At the ωB97M-V//ωB97X-D3(BJ) level, the gas-phase dissociative ionization e⁻ + W(CO)4(NCMe) → W(CO)4⁺ + MeCN + 2 e⁻ (NCMe: acetonitrile) (remark: not checked against measurements; far from the other functionals) shows a thermochemical threshold at 0 K of 9.50 eV. At the PBE0-D3(BJ)//ωB97X-D3(BJ) level, the gas-phase dissociative electron attachment e⁻ + B(iPr)3 → B(iPr)2⁻ + iPr (remark: not checked against measurements) shows a thermochemical threshold at 0 K of 3.79 eV. At the PBE0-D3(BJ)//ωB97X-D3(BJ) level, the gas-phase dissociative ionization e⁻ + Ti(OMe)4(AsH3) → Ti(OMe)3(AsH3) + OCH3⁺ (rearranged) + 2 e⁻ (remark: not checked against measurements) shows a thermochemical threshold at 0 K of 11.28 eV. At the PBE0-D3(BJ)//ωB97X-D3(BJ) level, the gas-phase dissociative ionization e⁻ + Ga(NH2)(NHtBu)2 → Ga(NH2)(NHtBu) + NHtBu⁺ (rearranged) + 2 e⁻ (remark: not checked against measurements) shows a thermochemical threshold at 0 K of 8.34 eV. According to CCSD(T)//ωB97X-D3(BJ), the gas-phase dissociative ionization e⁻ + AlF3(PMe3) → AlF3⁺ + PMe3 + 2 e⁻ (remark: not checked against measurements) has a thermochemical threshold at 0 K of 16.04 eV. At the CCSD(T)//ωB97X-D3(BJ) level, the gas-phase dissociative electron attachment e⁻ + Fe(CO)2(NO) → Fe(CO)2⁻ + NO (remark: not checked against measurements; some of this molecule's thresholds have a large triples correction; a ground state's spin is unsure) shows a thermochemical threshold at 0 K of 1.19 eV. According to B2GP-PLYP-D3(BJ)//ωB97X-D3(BJ), the gas-phase dissociative ionization e⁻ + Mn(EtCp)(OH) → Mn(EtCp) + OH⁺ + 2 e⁻ (remark: not checked against measurements) has a thermochemical threshold at 0 K of 17.10 eV. At the r²SCAN-D4//ωB97X-D3(BJ) level, the gas-phase ion-pair process e⁻ + Mn(CF3)(CO)4 → Mn(CO)4⁺ + CF3⁻ + e⁻ (remark: not checked against measurements; a ground state's spin is unsure) shows a thermochemical threshold at 0 K of 9.00 eV. At the B2GP-PLYP-D3(BJ)//ωB97X-D3(BJ) level, the gas-phase dissociative electron attachment e⁻ + Sc(NH2)(OEt)2 → Sc(NH2)(OEt)⁻ + OEt (remark: not checked against measurements; a structure keeps a stray imaginary mode) shows a thermochemical threshold at 0 K of 4.43 eV. According to PBE0-D3(BJ)//ωB97X-D3(BJ), the gas-phase ion-pair formation e⁻ + Ge(NMe2)4 → Ge(NMe2)3⁻ + NMe2⁺ (rearranged) + e⁻ (remark: not checked against measurements) has a thermochemical threshold at 0 K of 7.10 eV. According to ωB97M-V//ωB97X-D3(BJ), the gas-phase dissociative ionization e⁻ + CoF(iPr-amd) → CoF + iPr-amd⁺ (rearranged) + 2 e⁻ (iPr-amd: N,N'-diisopropylacetamidinato) (remark: not checked against measurements; a ground state's spin is unsure; spin-contaminated) has a thermochemical threshold at 0 K of 9.54 eV. At the CCSD(T)//ωB97X-D3(BJ) level, the gas-phase dissociative ionization e⁻ + Nb(NtBu)Cl → Nb(NtBu)⁺ + Cl + 2 e⁻ (remark: not checked against measurements; some of this molecule's thresholds have a large triples correction) shows a thermochemical threshold at 0 K of 11.22 eV.